Ag1 Cr1 F8 Li2 in Cmmm, No. 65 by r2SCAN+U => electrons per atom (filled shells, Ag 4d) 9.3, band centre from the valence band top (filled shells, Ag 4d) -2.18 eV, electrons per atom (filled shells, Cr 3d) 3.7, band centre from the valence band top (filled shells, Cr 3d) -3.91 eV, electrons per atom (filled shells, F 2p) 5.6, band centre from the valence band top (filled shells, F 2p) -3.48 eV
C4H8CuF2N2O2 in P21/c, No. 14 by r2SCAN+rVV10 => electrons per atom (filled shells, N 2p) 3.2, band centre from the valence band top (filled shells, N 2p) -4.67 eV, electrons per atom (filled shells, H 1s) 0.5, band centre from the valence band top (filled shells, H 1s) -7.31 eV, electrons per atom (filled shells, Cu 3d) 9.2, band centre from the valence band top (filled shells, Cu 3d) -2.47 eV
Cl3 F3 N3 P3 in Cmc21, No. 36 by r2SCAN+rVV10 => electrons per atom (filled shells, F 2p) 5.5, band centre from the valence band top (filled shells, F 2p) -5.40 eV
F1 H1 In1 in C2/m, No. 12 by r2SCAN+rVV10 => electrons per atom (filled shells, F 2p) 5.6, band centre from the Fermi level (filled shells, F 2p) -6.35 eV